We ran PBEsol on Rb2TaF4 (Fmmm) and found that its density of states N(E) averaged over approximately EF ± 0.4 eV is 0.751 states/eV per atom.
When tetragonal Ta₄Zr₄Se₃S (I4mm) (at the lattice parameters of Ti₄Ta₄Se₃S) is calculated with HSE06+D3(BJ), the density of states N(E) averaged over approximately EF ± 0.4 eV is 0.356 states/eV per atom.
We ran HSE06 on ZrNbRuN3 (P6322) and found that its density of states N(E) averaged over approximately EF ± 0.4 eV is 0.422 states/eV per atom.
When cubic TaSTe (F4̄3m) is calculated with SCAN, the density of states N(E) averaged over approximately EF ± 0.4 eV is 0.677 states/eV per atom.
We ran LDA on monoclinic InTiAg₂O₄ (C2/m) (at the lattice parameters of Ag₂CrInO₄) and found that its density of states N(E) averaged over approximately EF ± 0.4 eV is 0.423 states/eV per atom and its max. atomic spin moment ms is 0.380 μ_B.
We ran r2SCAN+D3(BJ) on TaNb3P4O4 (Cm) and found that its density of states N(E) averaged over approximately EF ± 0.4 eV is 0.254 states/eV per atom.
When WCoPtNi (P-1) is calculated with PBEsol (remark: doubtful: it relaxed to a cell whose proportions differ from the given one's by over 8%), the density of states N(E) averaged over approximately EF ± 0.4 eV is 1.167 states/eV per atom and the max. Γ phonon freq. (computed cell) is 244.3 cm⁻¹.
When tetragonal Pt₂MgYSb₂ (P4̄m2) is calculated with PBEsol, the density of states N(E) averaged over approximately EF ± 0.4 eV is 0.329 states/eV per atom, the arithmetic mean of the Voigt and Reuss shear moduli is 46.22 GPa, the E_VRH is 120.9 GPa, the max. Γ phonon freq. (computed cell) is 236.0 cm⁻¹, the enthalpy of mixing ΔH_mix from the F4̄3m end members MgPtSb and YPtSb is 32.11 meV per atom and the VRH Poisson's ratio is 0.308.
We ran LDA on monoclinic ordered Ba₀.₅Sr₀.₅Au₂ (C2/m) and found that its density of states N(E) averaged over approximately EF ± 0.4 eV is 0.360 states/eV per atom.
When hexagonal AlTi₃C₂ (P6₃/mmc) is calculated with LDA, the density of states N(E) averaged over approximately EF ± 0.4 eV is 0.327 states/eV per atom.
We ran PBEsol on L12 SnPt3 (Pm-3m) and found that its density of states N(E) averaged over approximately EF ± 0.4 eV is 0.338 states/eV per atom, its arithmetic mean of the Voigt and Reuss shear moduli is 67.49 GPa, its E_VRH is 184.5 GPa, its elastic modulus C11 is 300.4 GPa, its elastic modulus C12 is 196.6 GPa and its elastic modulus C44 is 80.47 GPa.
When trigonal Ti₄HfS₄Se₆ (P3m1) (uniaxial [11̄00] strain of -3.6%) is calculated with r2SCAN+rVV10, the density of states N(E) averaged over approximately EF ± 0.4 eV is 0.273 states/eV per atom.
When monoclinic NiTiSi₄ (C2/m) is calculated with r2SCAN+rVV10, the density of states N(E) averaged over approximately EF ± 0.4 eV is 0.331 states/eV per atom.
We ran PBEsol on orthorhombic IrCo₃Ba₂As₄ (C222) (remark: doubtful: it relaxed to a cell whose proportions differ from the given one's by over 8%) and found that its density of states N(E) averaged over approximately EF ± 0.4 eV is 0.706 states/eV per atom, its spin polarization near EF is 6.92 %, its arithmetic mean of the Voigt and Reuss shear moduli is 44.59 GPa, its E_VRH is 113.9 GPa, its max. Γ phonon freq. (computed cell) is 298.9 cm⁻¹ and its max. atomic spin moment ms is 0.424 μ_B.
When Nb2C (P-3m1) is calculated with HSE03, the density of states N(E) averaged over approximately EF ± 0.4 eV is 0.309 states/eV per atom.
We ran r2SCAN+SOC on tetragonal Pd₄PtNiMg₆ (I4/mmm) (uniaxial [001] strain of +1.6%) and found that its density of states N(E) averaged over approximately EF ± 0.4 eV is 0.284 states/eV per atom.
We ran HSE06 on tetragonal Cr₃V₂ (I4/mmm) and found that its density of states N(E) averaged over approximately EF ± 0.4 eV is 0.559 states/eV per atom.
We ran LDA on tetragonal SnLa₂CaN (P4/mmm) and found that its density of states N(E) averaged over approximately EF ± 0.4 eV is 0.475 states/eV per atom.
We ran HSE06 on monoclinic BiNi₂PTe₂ (Pm) and found that its density of states N(E) averaged over approximately EF ± 0.4 eV is 0.351 states/eV per atom.
We ran PBEsol+SOC on tetragonal PdCo₂Y₃ (P4/mmm) and found that its density of states N(E) averaged over approximately EF ± 0.4 eV is 0.651 states/eV per atom, its max. atomic spin moment ms is 0.880 μ_B and its magnitude of the largest atomic orbital magnetic moment is 0.057 μ_B.
When monoclinic Ir₃Ni₅Ta₄ (C2/m) is calculated with PBEsol, the density of states N(E) averaged over approximately EF ± 0.4 eV is 0.831 states/eV per atom, the arithmetic mean of the Voigt and Reuss shear moduli is 107.9 GPa, the E_VRH is 284.4 GPa, the max. Γ phonon freq. (computed cell) is 240.8 cm⁻¹, the enthalpy of mixing ΔH_mix from the Cmmm end members TaIr₂ and TaNi₂ is 8.581 meV per atom and the VRH Poisson's ratio is 0.318.
When tetragonal Al₄HgIn₃Zn₄ (I4mm) is calculated with HSEsol+SOC (remark: doubtful), the density of states N(E) averaged over approximately EF ± 0.4 eV is 0.279 states/eV per atom.
When orthorhombic ReWSSe₃ (Pmn2₁) is calculated with HISS, the density of states N(E) averaged over approximately EF ± 0.4 eV is 0.290 states/eV per atom.
When tetragonal VLaNaO₄ (P4/nmm) (-2.25% axial strain along [001] at fixed cross-section) is calculated with PBEsol (remark: not the ground state; doubtful: two programs disagree under PBEsol), the density of states N(E) averaged over approximately EF ± 0.4 eV is 0.519 states/eV per atom and the spin polarization near EF is 46.80 %.
When orthorhombic CuAuBa₂As₂ (Amm2) is calculated with optB86b-vdW, the density of states N(E) averaged over approximately EF ± 0.4 eV is 0.189 states/eV per atom.
When monoclinic In₃AsS₂ (C2/m) is calculated with r2SCAN-L, the density of states N(E) averaged over approximately EF ± 0.4 eV is 0.262 states/eV per atom.
We ran MS1 on NbAl5 (R-3c) and found that its density of states N(E) averaged over approximately EF ± 0.4 eV is 0.272 states/eV per atom.
When trigonal Hg₄SiGe₃Te₄ (P3m1) is calculated with HSE06 (remark: doubtful), the density of states N(E) averaged over approximately EF ± 0.4 eV is 0.107 states/eV per atom.
When orthorhombic PbSnFe₂ (Imm2) is calculated with r2SCAN, the density of states N(E) averaged over approximately EF ± 0.4 eV is 0.532 states/eV per atom, the spin polarization near EF is -21.85 %, the max. Γ phonon freq. (computed cell) is 242.3 cm⁻¹, the max. atomic spin moment ms is 2.748 μ_B and the enthalpy of mixing ΔH_mix from the P6/mmm end members FeSn and FePb is 9.030 meV per atom.
When tetragonal InZnLu₂ (P4/mmm) is calculated with HSE06, the density of states N(E) averaged over approximately EF ± 0.4 eV is 0.472 states/eV per atom.
When triclinic InAuNb₃Hf (P1) is calculated with r2SCAN, the density of states N(E) averaged over approximately EF ± 0.4 eV is 0.737 states/eV per atom.
When tetragonal Pt₄V₃Hf (I4mm) is calculated with OFR2, the density of states N(E) averaged over approximately EF ± 0.4 eV is 0.824 states/eV per atom.